DFT results

DFT-r2SCAN predicts that an O atom (bonded to 1 Ga and 2 Zn at 1.84 to 1.94 Å) in amorphous InGaZnO4 with a low mass density of 4.75 g cm⁻³ (pristine structure from quench run 1) (remark: such values missed their lab check; a learned potential made the glass) has a quadrupole coupling C_Q of ¹⁷O of 5.17 MHz and a field-gradient asymmetry η of 0.71.

ωB97M-V//ωB97X-D3(BJ) predicts that the gas-phase ion-pair formation e⁻ + Hacnac → CH3NHC(CH)CH3⁺ (rearranged) + CH3CO⁻ + e⁻ (parent molecule: 4-methylamino-3-penten-2-one) (remark: not checked against measurements) has a thermochemical threshold energy at 0 K of 8.79 eV.

HSE06 ΔSCF on r2SCAN+rVV10 geometries predicts that a surface Al atom (bonded to F and 4 O, and to O of the adsorbate; 1.8 Å below the adsorbate-free surface's top heavy atom) beside intact adsorbed MeOH on Al2O3 (amorphous, 7.2 surface F per nm²) (adsorbed at a surface density of 0.90 × 10¹⁴ per cm²) (remark: its lab check passed, but had no case like this; one small patch, and a learned potential made the glass; the surface is metastable, as it has a lower form) has a core-level Al 2p3/2 binding-energy shift (relative to the substrate's own line) of 0.71 eV.

r2SCAN+rVV10 gives an N atom (in C2H6NSn; bonded to 2 C and Sn) of the adsorbed product of the step O-H* + (O)2Sn(NMe2)2* → (O)3Sn(NMe2)* + HNMe2 (earlier: Sn(NMe2)4 binds at O-H and loses NMe2 as HNMe2, then the grafted group loses NMe2 as HNMe2 to another O-H) on amorphous SiO2 with 4.1 OH per nm² (coverage 0.69 per nm²) (remark: one small patch, and a learned potential made the glass; the surface is metastable, as it has a lower form; the product may have lower forms) a bond length N-C of 1.46 Å, a bond length N-Sn of 1.99 Å and a height above the adsorbate-free surface's top heavy atom of 1.9 Å.

scalar-relativistic LDA gives a free pair of neutral cobalt and platinum atoms (lowest electronic state found, relative to the separated-atom limit) (remark: not checked against measurements) an interaction energy (0.35 Å apart) of 7488.0 eV, an interaction energy (0.4 Å apart) of 5063.7 eV, an interaction energy (0.45 Å apart) of 3547.1 eV, an interaction energy (0.5 Å apart) of 2551.0 eV, an interaction energy (0.6 Å apart) of 1361.4 eV and an interaction energy (0.7 Å apart) of 737.5 eV.

r2SCAN+rVV10 predicts that pseudomorphic Cu on clean Ti-terminated TiN(111) (remark: this method missed its lab check on wetting; the slab's magnetism may be an artefact) has an energy per atom to add monolayer 1 from the unstrained bulk metal (negative if it wets) of -0.11 eV, an energy per atom to add monolayer 2 from the unstrained bulk metal of 0.35 eV, an energy per atom to add monolayer 3 from the unstrained bulk metal of 0.41 eV, a change in surface energy from the first monolayer, against the bulk metal of -0.22 J/m² and a binding energy per atom of the first monolayer against free atoms (positive if bound) of 4.24 eV.

DFT-r2SCAN predicts that wurtzite ZnO co-doped with Li (25% of cation sites) and In (25% of cation sites) (stress-free, Zn24Li12In12O48 SQS supercell, one configuration) (remark: the same calculation in r2SCAN+rVV10 missed its lab check) has an optical permittivity perpendicular to c of 4.22 and an optical permittivity along c of 4.33.

DFT-r2SCAN gives a Zn atom (bonded to 4 O at 1.88 to 1.99 Å) in amorphous oxide of Ga and Zn in the atomic ratio 1:2 (pristine structure from quench run 2) (remark: such values missed their lab check; a learned potential made the glass) a quadrupole coupling C_Q of ⁶⁷Zn of 26.9 MHz and a field-gradient asymmetry η of 0.67.

scalar-relativistic r2SCAN predicts that a free pair of neutral argon and osmium atoms (screened-to-unscreened ratio of the internuclear potential, for the lowest state found) (remark: not checked against measurements) has a screening function (0.7 Å apart) of 0.0215, a screening function (0.8 Å apart) of 0.0148 and a screening function (0.9 Å apart) of 0.0102.

r2SCAN+rVV10 gives one CO2 molecule in organosilicate glass (SiCOH) with two methyl groups to three Si (modelled as Si27C18O45H54) (at one cell's bottleneck, centred 2.02 Å from the nearest atom of the undisturbed glass, closest contact O to H 2.14 Å) (remark: not checked against measurements; the glass is a bond-switching model) a barrier to permeation (highest point of the easiest path through the glass, relative to the free gas) of 0.28 eV, a barrier to diffusion (highest point of the easiest path through the glass, relative to the lowest site) of 0.61 eV and a zero-point correction to the barrier to permeation of 0.03 eV.

rev-vdW-DF2//r2SCAN+rVV10 predicts that the reaction O-H* + HfCp(NMe2)3 → O-Hf(C5H5)(NMe2)2* + HNMe2 (HfCp(NMe2)3 = (cyclopentadienyl)tris(dimethylamido)hafnium) at a full inhibitor layer of trichloro(propyl)silane (bound by Si(nPr)Cl3 + H* → SiC3H7Cl2* + HCl; 2.5 per nm²), less one molecule per cell, on a-HfO2 with a surface OH coverage of 6.7 per nm² (surface cell area 1.19 nm²) (remark: not checked against measurements; a surface atom is drawn up, over an unknown barrier; from a constrained structure, not a true saddle; one patch of a glass that a learned potential made; the top may be a constrained point on the way into the layer) has a transition-state energy (relative to the separated reactants) of 0.52 eV and a shift of the transition-state energy by the inhibitor (inhibited less uninhibited surface, each at its best site) of 1.93 eV.

DFT-r2SCAN gives Pt on Al's site at the top of the slip by [001] on (110) in RuAl [Pm-3m] (remark: this method probably overstates the magnetism) a Bader charge of Pt (on the site nearest the fault plane) of -0.62 e, a distance from Pt to its nearest atom (on the site nearest the fault plane) of 2.475 Å, a Bader charge of Pt (far from the fault) of -0.66 e and a distance from Pt to its nearest atom (far from the fault) of 2.611 Å.

r2SCAN + transition-state theory with r2SCAN vibrations gives tantalum disilicide (TaSi2) [P6_222, No. 180] (0.2 at% Ta above stoichiometry) (remark: this method missed its lab check on diffusion in compounds; a lower path may exist) a Arrhenius activation energy at 300 °C of the net-transport (not tracer) diffusivity of Si (in the basal plane) of 1.51 eV, a log10 of the net-transport (not tracer) diffusivity of Si in cm²/s at 100 °C (in the basal plane) of -23.3, a log10 of the net-transport (not tracer) diffusivity of Si in cm²/s at 300 °C (in the basal plane) of -16.2, a log10 of the net-transport (not tracer) diffusivity of Si in cm²/s at 400 °C (in the basal plane) of -14.2, a prefactor of the net-transport (not tracer) diffusivity of Si (in the basal plane) of 0.001 cm²/s and an activation volume of the net-transport (not tracer) diffusivity of Si (in the basal plane) of 0.74 atomic volumes.

scalar-relativistic r2SCAN gives a free pair of neutral iodine and barium atoms (lowest electronic state identified) an energy of the next electron configuration found above the lowest (0.35 Å apart) of 0.52 eV, an energy of the next electron configuration found above the lowest (0.8 Å apart) of 0.22 eV, an energy of the next electron configuration found above the lowest (0.9 Å apart) of 0.59 eV, an energy of the next electron configuration found above the lowest (1 Å apart) of 0.90 eV, an energy of the next electron configuration found above the lowest (1.1 Å apart) of 0.09 eV and an energy of the next electron configuration found above the lowest (1.2 Å apart) of 0.18 eV.

HSE06 on r2SCAN+rVV10 geometries gives a free-standing (010) film of 6 cation layers cut from monoclinic (P21/c) Hf0.5Zr0.5O2 (Hf and Zr in alternate planes, with 4 H2O taken up on each face per 27 Å² cell) (remark: not checked against measurements) an energy relative to the bulk monoclinic (P21/c) phase and free H2O at 0 K of -209.6 meV per cation.

DFT-r2SCAN gives the P–H complex (P_Si–H_i) in zinc-blende SiGe [F-43m, No. 216] (an ordered alloy, charge 0, C3v symmetry, local vibrational mode: the highest of 2, mainly a stretch of P-H) (remark: may depend on the cell's size and k-points) a share of the mode's kinetic energy (on the defect's H) of 0.98, a share of the mode's kinetic energy (on the defect's P) of 0.02 and an angle of the motion from a ⟨111⟩ direction (for the defect's H) of 0 degrees.

r2SCAN+rVV10 gives monoclinic (P21/c) Hf0.5Zr0.5O2 with Mg on 3.12% of the cation sites and compensating vacancies on 1.56% of the O sites (stress-free, one quasi-random Zr16Hf15MgO63 cell) a monoclinic angle of 99.3 degrees and a volume per cation site of 34.63 Å³.

r2SCAN-D4//ωB97X-D3(BJ) gives the removal of one oxygen atom from an isolated CrOBr2 molecule to leave CrBr2 (remark: not checked against measurements) a bond dissociation energy at 0 K of 5.21 eV.

RPBE//rev-vdW-DF2 predicts that an adlayer of NH3 on Si-terminated CoSi2(111) (1.12 nm² cell) (remark: not checked against measurements) has a mean adsorption energy per adsorbate (negative if bound) (0.9 per nm²) of -0.47 eV and a mean adsorption energy per adsorbate (negative if bound) (3.6 per nm²) of -0.11 eV.

a collision-limit estimate on ωB97M(2)//PBE0-D3(BJ) gives the gas-phase reaction TiCl2(OiPr)2 → TiCl(OiPr)2 + Cl (remark: not checked against measurements) a log10 of an upper bound on the high-pressure rate constant in s⁻¹ (200 °C) of -27.8, a log10 of an upper bound on the high-pressure rate constant in s⁻¹ (300 °C) of -19.9 and a log10 of an upper bound on the high-pressure rate constant in s⁻¹ (400 °C) of -14.4.

r2SCAN-D4//ωB97X-D3(BJ) gives the gas-phase ion-pair formation e⁻ + InMeF2 → InMeF⁺ + F⁻ + e⁻ (remark: not checked against measurements) a thermochemical threshold energy at 0 K of 8.67 eV.

PBE0-D3(BJ)//ωB97X-D3(BJ) predicts that gaseous Sr(O2CH)2 (name: bis(formato)strontium) (remark: not checked against measurements) has a vertical ionization energy of 9.92 eV, an adiabatic ionization energy (the cation is rearranged) of 9.45 eV, an adiabatic electron affinity of 0.49 eV and an anion vertical detachment energy of 0.78 eV.

r2SCAN + a Boltzmann size-effect model predicts that Ti5Si3 [P63/mcm] ((11-20) top surface, current along [0001], single crystal with fully diffuse surfaces) (remark: not checked against measurements; its bulk resistivity comes from a calculation that missed its lab check) has a thin-film resistivity at 295 K (5 nm thick) of 37.0 μΩ cm, a thin-film resistivity at 295 K (10 nm thick) of 33.7 μΩ cm and a thin-film resistivity at 295 K (20 nm thick) of 31.9 μΩ cm.

DFT-r2SCAN predicts that an O atom (bonded to 2 In and 2 Zn; 3.01 Å from the defect) at an O vacancy holding two H (charge 0; as two H on metals; the missing O was bonded to 1 In and 3 Zn; nearest metals Zn at 2.1 Å, Zn at 2.1 Å, Zn at 2.3 Å, In at 2.3 Å and Zn at 3.2 Å) in amorphous In-Zn oxide (In:Zn = 1:3) (remark: such values missed their lab check; a learned potential made the glass) has a quadrupole coupling C_Q of ¹⁷O of 3.62 MHz and a field-gradient asymmetry η of 0.35.

ωB97X-D3(BJ) gives gaseous BMe2(CH2tBu) (name: dimethyl(neopentyl)borane) a Hirshfeld charge on the B atom of 0.19 e, a Hirshfeld charge on each methyl ligand of -0.07 e and a Hirshfeld charge on the neopentyl ligand of -0.05 e.

one-shot HSE06 on r2SCAN+rVV10 orbitals and geometries predicts that an unsupported (0001) nanosheet of 2 cation layers taken from the wurtzite polymorph of AlN (P6_3mc) (2×2 cell, with 3 × (OH⁻ added on the positive face and H⁺ added on the negative face) per 33 Å² cell, faces named by its polarization as cut) (remark: not checked against measurements; the film left that phase as it relaxed, and what it became depends on the search; the phase may yet survive in DFT; rough, as the bare film leaves this phase) has an energy change from the bare film (per pair of charges put on the faces, taking up H2O, negative if favorable) of -2.043 eV.

DFT-r2SCAN predicts that ZrB2 [P6/mmm] (AlB2-type structure, in shear on (10-11) along [-12-10], other stresses relaxed) (remark: this method missed its lab check) has an ideal shear strength (first peak of the true stress) of 46.9 GPa and a ratio of the ideal strength to the shear modulus of 0.181.

DFT-r2SCAN gives the (103) face of molybdenum disilicide (MoSi2) [I4/mmm, No. 139] (silicon atom 0.09 Å under the top atom of a C11b-type slab, 16.2 Å thick, cut across an interlayer gap of 2.00 Å, molybdenum and silicon terminating both faces, geometry optimized in a (1×1) cell) (remark: r2SCAN probably overstates the clean faces' magnetism) an outward displacement from the bulk site of -0.08 Å, a lateral displacement from the bulk site of 0.09 Å, a Bader charge of -0.06 e and a shortest Si-Mo distance of 2.525 Å.

DD-PBE0 on HSE06 geometries predicts that H in an interstitial position (H_i) in gallium arsenide (GaAs) (charge 0, spin 1/2, about C3v symmetry, nucleus: As with 1 H at 1.71 Å and 3 Ga at 2.42 Å, with the most spin) (remark: this charge is never the stable one; the isotropic part lacks core polarization) has an isotropic ⁷⁵As hyperfine coupling a of 173 MHz and an axial ⁷⁵As hyperfine coupling b (A∥ = a + 2b) of 117 MHz.

DFT-r2SCAN predicts that an O atom (neighbours Zn at 1.96 Å (which has 4 O), Zn at 2.09 Å (4 O), In at 2.20 Å (6 O), In at 2.40 Å (6 O); H at 2.23 Å; 2.23 Å from the defect) at interstitial H (charge 0; as H on metal; nearest metals Zn at 1.7 Å, Zn at 1.9 Å, Zn at 2.5 Å, Zn at 3.1 Å and Zn at 3.1 Å) in amorphous oxide of In and Zn in the atomic ratio 1:1 (remark: a learned potential made the glass; the structure isn't a minimum in HSE06; this form is never the stable one in HSE06) has a net s spin on the atom (in its PAW sphere) of 0.006 electrons and a net p spin on the atom (in its PAW sphere) of 0.112 electrons.

ωB97M-V//ωB97X-D3(BJ) gives gas-phase fragmentation of the Ge(GeH3)Cl3⁻ anion to Ge(GeH3)Cl2⁻ and atomic chlorine (remark: not checked against measurements) a dissociation energy at 0 K of 2.20 eV.

HSE06-D3(BJ)//r2SCAN+rVV10 with a ωB97M-V cluster correction gives the etch step (*N)2(*NH)SiCl + HF(g) + H2O(g) → (*N)2(*NH)SiF + HCl(g) + H2O(g) (HF replacing Cl, with H2O as the proton's relay) on (0001)-oriented β-Si3N4 covered by NH2 and NH species at respective areal densities of 6.0 and 6.0 per nm² (cell area 1.50 nm²) (remark: r2SCAN+rVV10 missed its lab check on barriers) an activation barrier (from the adsorbed state) of 1.77 eV, a transition-state energy (relative to the separated reactants) of 0.72 eV and a reverse barrier (from the adsorbed products) of 1.91 eV.